Within r2SCAN, a neutral vacancy on the Al sublattice (V_{Al}) (site 3 of 3) in Sr2CaAl9 [R-3m] (48-atom cell) is found to have an average outward displacement of the defect's nearest neighbors of -0.040 Å and a maximum host-atom displacement of 0.286 Å.

A neutral vacancy on the Ta sublattice (V_{Ta}) in TaFePt2 [I4/mmm] (36-atom cell) was studied in r2SCAN, where its average outward displacement of the defect's nearest neighbors equals -0.033 Å and its maximum host-atom displacement equals 0.108 Å.

A neutral vacancy on the Al sublattice (V_{Al}) (next to 2 As and 2 P) in ordered Ga0.5Al0.5P0.25As0.75 [Cm] (32-atom cell) was studied in r2SCAN, where its average outward displacement of the defect's nearest neighbors equals -0.062 Å and its maximum host-atom displacement equals 0.111 Å.

Within r2SCAN, neutral Ni on the Cr site (Ni_{Cr}) in Ag2NiCr2Se6 [C2/m] (33-atom cell) is found to have an average outward displacement of the defect's nearest neighbors of -0.072 Å and a maximum host-atom displacement of 0.149 Å.

Within r2SCAN, a neutral vacancy on the Sn sublattice (V_{Sn}) (next to 2 Ca, 2 Mg and 8 Sn) in CaMgSn6 [P4/mmm] (32-atom cell) is found to have an average outward displacement of the defect's nearest neighbors of -0.047 Å and a maximum host-atom displacement of 0.151 Å.

Within r2SCAN, a neutral vacancy on the Au sublattice (V_{Au}) (next to 6 Au and 6 Pt) in Pt4Au5 [I4/mmm] (27-atom cell) is found to have an average outward displacement of the defect's nearest neighbors of -0.058 Å and a maximum host-atom displacement of 0.152 Å.

Neutral Rh on the Bi site (Rh_{Bi}) in MgRh2BiO6 [R3] (40-atom cell) was studied in r2SCAN, where its average outward displacement of the defect's nearest neighbors equals -0.168 Å and its maximum host-atom displacement equals 0.287 Å.

Within r2SCAN, a neutral La vacancy in La2Zn7Ga [P-4m2] (30-atom cell) is found to have an average outward displacement of the defect's nearest neighbors of -0.028 Å and a maximum host-atom displacement of 0.283 Å.

Within r2SCAN, a neutral vacancy on the Ag sublattice (V_{Ag}) in AgCu2 [I4/mmm] (27-atom cell) is found to have an average outward displacement of the defect's nearest neighbors of -0.047 Å and a maximum host-atom displacement of 0.126 Å.

A neutral vacancy on the Au sublattice (V_{Au}) in Y3RuAu2 [P4/mmm] (24-atom cell) was studied in r2SCAN, where its average outward displacement of the defect's nearest neighbors equals -0.019 Å and its maximum host-atom displacement equals 0.094 Å.

Within r2SCAN+D3(BJ), a neutral vacancy on the Se sublattice (V_{Se}) (site 3 of 5) in ordered Hf0.2Zr0.8Se2 [C2/m] (30-atom cell) is found to have an average outward displacement of the defect's nearest neighbors of 0.365 Å and a maximum host-atom displacement of 0.390 Å.

Within PBEsol, a neutral vacancy on the Er sublattice (V_{Er}) in ErIr2Si2 [I4/mmm] (25-atom cell) is found to have an average outward displacement of the defect's nearest neighbors of -0.002 Å and a maximum host-atom displacement of 0.037 Å.

A neutral vacancy on the W sublattice (V_{W}) in NbWS4 [P1] (36-atom cell) was studied in r2SCAN+D3(BJ), where its average outward displacement of the defect's nearest neighbors equals 0.048 Å and its maximum host-atom displacement equals 0.112 Å.

A neutral Mo-on-Ir antisite in Mo2Ir3Rh3 [P-6m2] (24-atom cell) was studied in r2SCAN, where its average outward displacement of the defect's nearest neighbors equals -0.004 Å and its maximum host-atom displacement equals 0.024 Å.

A neutral vacancy on the In sublattice (V_{In}) (next to 1 N) in In4NP3 [Pmm2] (32-atom cell) was studied in r2SCAN (remark: doubtful: the result may have an error that comes from the set-up or the analysis), where its average outward displacement of the defect's nearest neighbors equals 0.271 Å.

Within r2SCAN, a neutral Co vacancy in HfCoAs [Pnma] (24-atom cell) is found to have an average outward displacement of the defect's nearest neighbors of -0.009 Å and a maximum host-atom displacement of 0.114 Å.

Within r2SCAN, a neutral V vacancy in VMo7 [R-3m] (32-atom cell) is found to have an average outward displacement of the defect's nearest neighbors of -0.009 Å and a maximum host-atom displacement of 0.017 Å.

A neutral vacancy on the La sublattice (V_{La}) (site 2 of 2) in La2ScZrAs4 [P2/m] (32-atom cell) was studied in r2SCAN, where its average outward displacement of the defect's nearest neighbors equals -0.005 Å and its maximum host-atom displacement equals 0.084 Å.

A neutral Sc-on-Al antisite in Sc2GaAl2N5 [R-3m] (40-atom cell) was studied in r2SCAN, where its average outward displacement of the defect's nearest neighbors equals 0.076 Å and its maximum host-atom displacement equals 0.088 Å.

Within r2SCAN, a neutral Cu-on-Li antisite in LiSr2CuO4 [P4/mmm] (32-atom cell) is found to have an average outward displacement of the defect's nearest neighbors of -0.096 Å and a maximum host-atom displacement of 0.096 Å.

Within HSE06, a neutral O vacancy (site 1 of 5) in Y3VO7 [C2221] (44-atom cell) is found to have an average outward displacement of the defect's nearest neighbors of 0.144 Å and a maximum host-atom displacement of 0.444 Å.

A neutral Pb vacancy in CaPb4S5 [I4/m] (30-atom cell) was studied in r2SCAN, where its average outward displacement of the defect's nearest neighbors equals 0.107 Å and its maximum host-atom displacement equals 0.169 Å.

A neutral vacancy on the Zn sublattice (V_{Zn}) (site 3 of 4) in HgZn2Te3 [Pm] (24-atom cell) was studied in r2SCAN, where its average outward displacement of the defect's nearest neighbors equals -0.151 Å and its maximum host-atom displacement equals 0.198 Å.

A neutral vacancy on the Rh sublattice (V_{Rh}) in Rh3Cu5 [R-3m] (32-atom cell) was studied in r2SCAN, where its average outward displacement of the defect's nearest neighbors equals -0.038 Å and its maximum host-atom displacement equals 0.056 Å.